First-principles data

PBEsol predicts that W replacing Ge in beta-MoGe$_2$ in I4/mmm, #139 (1 out of 18) has a density of states within about 0.4 eV of the Fermi level of 0.368 states/eV per atom.
HSE06 gives the (001) surface of Zr2TiO6 in P42/mnm (14.1 Å film) a calculated band gap of 3.97 eV.
r2SCAN gives Ru replacing Au in δ-AuSn (1 out of 16) a lattice constant a of 4.318 Å, a lattice constant c of 5.600 Å, a mean distance from the doped site to its 8 nearest neighbours of 2.743 Å and a change in volume per atom of -1.696 %.
HSE06+D3(BJ) predicts that Sb$_3$AsP$_{12}$ in R3m, #160 has a density of states within about 0.4 eV of the Fermi level of 0.141 states/eV per atom.
r2SCAN predicts that a slab cut parallel to the (010) plane of ordered InP$_{0.8}$Sb$_{0.2}$ (~11 Å thick ({110} of the parent cubic lattice)) has an ionization potential of 4.78 eV.
Experimentally, VB2 (P6/mmm) has a work function of 3.95 eV (Richardson work function, thermionic emission). mBEEF gives the (10$\bar{1}$1) surface of AlB2-type VB$_2$ (3.9 Å slab) a work function of 4.92 eV.
HISS+SOC predicts that the (010) surface of HgZn$_4$S$_2$Te$_3$ in Cm, #8 (4.1 Å slab) has an ionization potential of 6.33 eV.
PBEsol gives Cd substituting for Zn in K2NaZnF6 in I4/m (1 in 4) a lattice constant a of 5.881 Å, a lattice constant c of 8.449 Å, a mean distance from the doped site to its 6 nearest neighbours of 2.101 Å and a change in volume per atom of 2.551 %.
r2SCAN predicts that the (110) surface of Fe4IrAl5 in P4/mmm (4.1 Å film) has a work function of 4.54 eV.
r2SCAN predicts that Ta$_4$BiS$_7$ in R$\bar{3}$m, #166 (dopants on mutually distant sites) has a density of states within about 0.4 eV of the Fermi level of 0.481 states/eV per atom.
HSE06 gives the (001) surface of NaSO$_4$ in P$\bar{1}$, #2 (17.3 Å slab) an ionization potential of 8.54 eV.
HSEsol predicts that the (100) surface of MgCdSSe in Pmn21 (4.2 Å film) has a calculated smallest direct gap of 3.746 eV.